Computed values

| formula | system | functional | remark | result |
|---|---|---|---|---|
| clean TiN(100) surface | reaction Ru(tmm)(CO)3 → C7H5O3Ru* + H* (by C-H scission, with the H going to the surface's N; Ru(tmm)(CO)3 = tricarbonyl(trimethylenemethane)ruthenium), supercell area of 1.16 nm² | optB88-vdW//r²SCAN+rVV10 | r2SCAN+rVV10 missed its lab check on barriers | ETS − EIS, with the adsorbed state as initial state (IS) 1.75 eV; ETS − E(separated reactants) 0.49 eV |
| α-cristobalite SiO2(101) with 4.9 single silanols per nm² | reaction O-H* + Hf(MeCp)2Me(OMe) → O-Hf(MeCp)2Me* + MeOH (first ligand exchange), 1.63 nm² cell | HSE06-D3(BJ)//r²SCAN+rVV10 | r2SCAN+rVV10 missed its lab check on barriers | surface reaction barrier from the adsorbed reactant, E_act 0.45 eV; saddle-point energy relative to the separated reactants -0.77 eV; backward barrier from the adsorbed products 0.82 eV; overall activation energy, largest rise from any state to a later one, with desorption included 0.70 eV |
| clean copper (111) surface | reaction C2H3O2* → CH3* + CO2 at a full inhibitor layer of acetic acid (bound by AcOH → C2H3O2* + ½ H2; 6.7 per nm²), supercell area of 1.48 nm² | rev-vdW-DF2//r²SCAN+rVV10 | r2SCAN+rVV10 missed its lab check on layers' densities and losses; a surface atom is also pulled from its site | activation energy (E_act) 2.46 eV |
| AlN(0001), with NH2 on three in four of the top Al atoms and NH3 on the rest | etch step *Al + *NH2 + HF(g) → *Al-F + NH3(g) (HF turning NH2 into NH3), 1.00 nm² cell | r²SCAN+rVV10 | not checked against measurements; a higher saddle may lie on the way; the polar slab has an unscreened field; the saddle covers only a later part of the step | activation energy relative to the start of the reaction path 1.61 eV; relative TS energy (separated reactants = 0) 0.71 eV |
| clean TiSi2(001) with the C54 structure | reaction Ru(cymene)(chd) → Ru(chd)* + cymene* (Ru(cymene)(chd) = (1,3-cyclohexadiene)(p-cymene)ruthenium), supercell area of 1.57 nm² | optB88-vdW//r²SCAN+rVV10 | r2SCAN+rVV10 missed its lab check on barriers; a higher saddle may lie on the way; a lower path may exist; its electronic state is in doubt; other bonds change too; the adsorbed molecule has a nearly broken bond; the saddle covers only part of the step; the saddle may be that of another motion; the slab has a lower form | ETS − EIS, with the adsorbed state as initial state (IS) 0.74 eV |
| silicon (100) surface, 2×1 dimer reconstruction, with one hydrogen atom on each dimer atom | reaction Si-H* + SiCl4 → Si-SiCl3* + HCl, supercell area of 1.18 nm² | ωB97M-V//r²SCAN+rVV10 | r2SCAN+rVV10 missed its lab check on barriers; other bonds change too | ETS − EIS, with the adsorbed state as initial state (IS) 2.20 eV; ETS − E(separated reactants) 1.80 eV; greatest barrier out of a local minimum on the reaction path 2.24 eV |
| clean platinum (111) surface | reaction RuO4 → RuO3* + O*, supercell area of 1.07 nm² | RPBE//r²SCAN+rVV10 | r2SCAN+rVV10 missed its lab check on barriers; a structure isn't fully relaxed; its electronic state is in doubt | ETS − EIS, with the adsorbed state as initial state (IS) 0.89 eV; ETS − E(separated reactants) 0.40 eV |
| clean molybdenum (110) surface | reaction MoCl5 → MoCl4* + Cl* at a full inhibitor layer of pinacolborane (bound by HBpin → BC6H12O2* + ½ H2; 2.6 per nm²), supercell area of 1.54 nm² | r²SCAN+rVV10 | not checked against measurements; an unconfirmed saddle; the adsorbed precursor is ionized, so this holds only at about one per cell | ETS − EIS, with the adsorbed state as initial state (IS) 1.56 eV |
| adsorbate-free Ge(001)-(2×1) | reaction SiHCl3(g) → SiCl3* + H* (dissociative adsorption) at the two atoms of one dimer (bare Ge and bare Ge), surface supercell of 2.56 nm² | r²SCAN+rVV10 | this method missed its lab check on barriers | surface reaction barrier from the adsorbed reactant, E_act 0.58 eV; saddle-point energy relative to the separated reactants 0.10 eV; Ea,rev 1.87 eV; overall energy barrier (largest rise from any state to a later one) 0.58 eV |
| bare W(110) | reaction [C5H7O2]* + Mo(NMe2)4 → NMe2* + [C5H7O2]Mo(NMe2)3* (Mo(NMe2)4 = tetrakis(dimethylamido)molybdenum) at a full inhibitor layer of acetylacetone (enol) (bound by Hacac → C5H7O2* + ½ H2; 2.7 per nm²), less one molecule per cell,, 1.48 nm² cell | optB88-vdW//r²SCAN+rVV10 | not checked against measurements; from a constrained structure, not a true saddle; its electronic state is in doubt | ETS − EIS, with the adsorbed state as initial state (IS) 2.74 eV |
| amorphous Al2O3 with 7.2 OH/nm² | reaction SiH2Cl2 → SiH2Cl* + Cl*, supercell area of 1.11 nm² | r²SCAN+rVV10 | this method missed its lab check on barriers; includes a surface proton's move; one patch of a glass that a learned potential made; other bonds change too; the slab has a lower form | ETS − EIS, with the adsorbed state as initial state (IS) 0.51 eV |
| clean ruthenium (0001) surface | reaction OctSH → C8H17S* + H* (by C-H scission; OctSH = 1-octanethiol), supercell area of 1.57 nm² | r²SCAN+rVV10 | this method missed its lab check on barriers; crowded by its periodic images | ETS − EIS, with the adsorbed state as initial state (IS) 0.70 eV |
| fluorinated anatase TiO2(101), with 10.3 F per nm² | ligand transfer F* + SiCl4 → Cl* + SiFCl3, which hands Cl to a top Ti atom (originally bonded to 4 O and 2 F), cell area 1.16 nm² | RPBE//r²SCAN+rVV10 | r2SCAN+rVV10 missed its lab check on barriers | forward activation barrier starting from the adsorbed reactant 1.88 eV; transition-state energy vs. reactants at infinite separation 2.13 eV; backward barrier from the adsorbed product state 1.98 eV; overall energy barrier, desorption included (largest energy rise from any state to any later state) 2.13 eV |
| amorphous Si3N4 with 4.3 NH2 and 4.3 NH per nm², carrying the product of Ru(tmm)(CO)3 → Ru(tmm)(CO)2* + CO | reaction Ru(tmm)(CO)2* + H2 → Ru(tmm)(CO)2(H2) (which leaves the surface), supercell area of 1.16 nm² | ωB97M-V//r²SCAN+rVV10 | not checked against measurements; a higher saddle may lie on the way; its edge-sharing tetrahedra may be unusually reactive; one patch of a glass that a learned potential made; the slab has a lower form | ETS − EIS, with the adsorbed state as initial state (IS) 1.02 eV; ETS − E(separated reactants) 0.90 eV |
| amorphous AlOF | ligand transfer F* + SiCl2(CH3)2 → Cl* + SiFCl(CH3)2, which hands Cl to a top Al atom (originally bonded to 4 F and 2 O), cell area 1.39 nm² | rev-vdW-DF2//r²SCAN+rVV10 | r2SCAN+rVV10 missed its lab check on barriers; a higher saddle may lie on the way; one site of one small amorphous model; the barrier may be largely the molecule's release from another site; the starting site has a lower form | forward activation barrier starting from the adsorbed reactant 1.22 eV; transition-state energy vs. reactants at infinite separation 0.52 eV; backward barrier from the adsorbed product state 1.60 eV; overall energy barrier, desorption included (largest energy rise from any state to any later state) 1.22 eV |
| a-Si2N2O surface with 1.7 NH2 nm⁻², 3.4 OH nm⁻² and 3.4 NH nm⁻² | reaction N-H* + Ge2H6 → N-GeH2(GeH3)* + H2, supercell area of 1.18 nm² | rev-vdW-DF2//r²SCAN+rVV10 | r2SCAN+rVV10 missed its lab check on barriers; its edge-sharing tetrahedra may be unusually reactive; one patch of a glass that a learned potential made; the slab has a lower form | ETS − EIS, with the adsorbed state as initial state (IS) 1.70 eV; ETS − E(separated reactants) 1.29 eV |